{"compound": "GaSF", "space_group": "Amm2", "method": "SevenNet-0+D3(BJ) (machine-learned potential)", "formation energy per atom [eV/atom]": -1.4}
{"compound": "InScGe2O7", "space_group": "C2/m", "method": "WC", "remark": "doubtful: it includes the strain energy of another functional's geometry", "formation energy per atom [eV/atom]": -2.1}
{"compound": "LuMg₃N₃O₃Sc₂", "space_group": "C2/m, no. 12", "method": "HISS", "mean atomic volume [Å^3/atom]": 11}
{"compound": "Pt₆SnTa", "space_group": "P4/mmm, no. 123", "method": "OFR2", "mean atomic volume [Å^3/atom]": 16}
{"compound": "IrLaLu₅Se₂", "space_group": "Amm2, no. 38", "system": "cell parameters taken from LaLu₅IrTe₂", "method": "HSE06 hybrid DFT", "density of states N(E) averaged over approximately EF ± 0.2 eV [states/eV per atom]": 0.674}
{"compound": "Ni₂Pd₇SbSn₂", "space_group": "P3̄m1, no. 164", "system": "under 4 GPa", "method": "DFT (PBEsol)", "density of states N(E) averaged over approximately EF ± 0.4 eV [states/eV per atom]": 0.520}
{"compound": "As₂Ba₃S₈", "space_group": "P3̄m1, no. 164", "system": "(0001) plane strained biaxially by -1.5%", "method": "DFT (PBEsol)", "mean atomic volume [Å^3/atom]": 25}
{"compound": "Pb4STe3", "space_group": "P4/mmm", "system": "-1% uniaxial strain along [001]", "method": "r2SCAN meta-GGA", "strain energy [meV/atom]": 1.301, "uniaxial tensile stress (negative in compression) [GPa]": -1.257}
{"compound": "Ba₃Br₂Si", "space_group": "Immm, no. 71", "method": "r2SCAN meta-GGA", "length of lattice vector a [angstrom]": 4.856, "lattice constant b [angstrom]": 6.702, "unit-cell edge length c [angstrom]": 14.54, "calculated density [g/cm3]": 4.210, "average nearest-neighbor distance [angstrom]": 3.304}
{"compound": "PdZn", "space_group": "Pmmn, no. 59", "method": "DFT (PBEsol)", "bulk elastic modulus [GPa]": 150}
{"compound": "Mg2Cd2ZnTe5", "space_group": "R3m", "method": "MACE-MPA-0 (machine-learned potential)", "remark": "without LO-TO splitting", "maximum zone-center phonon frequency (no LO-TO splitting) [cm^-1]": 174}
{"compound": "Ni₅U", "space_group": "F4̄3m, no. 216", "system": "(001) plane strained biaxially by +2%", "method": "r2SCAN meta-GGA", "remark": "without LO-TO splitting", "maximum zone-center phonon frequency (no LO-TO splitting) [cm^-1]": 394}
{"compound": "Li₂S₄ScY", "space_group": "P2/m, no. 10", "method": "PBE0", "calculated smallest valence-to-conduction band gap at the same k-point [eV]": 3.330}
{"compound": "CSi₅", "space_group": "R32, no. 155", "method": "HSE06 hybrid DFT", "formation energy per atom [eV/atom]": 0.3}
{"compound": "CdMg₃O₇Zn₃", "space_group": "R3m, no. 160", "method": "MACE-MPA-0 (machine-learned potential)", "lowest Γ-point phonon frequency excluding acoustic modes (imaginary reported as negative) [cm^-1]": 39.90}
{"compound": "C2H4O2SSe", "space_group": "Pc", "system": "at 4.5 GPa", "method": "r2SCAN+rVV10+SOC", "average electron effective mass [mₑ]": 0.82}